Computed values

crystal & symmetry & case & theory & remark & result \\
\hline
Pb$_{7}$S$_{5}$Se$_{2}$ & No. 166 & - & HSE06 & doubtful: it includes the strain energy of another functional's geometry & energy of formation -0.57 eV per atom \\
Pt3Pd4Cu & I4/mmm & at 15 GPa & PBEsol & - & calculated band gap 0.00 eV \\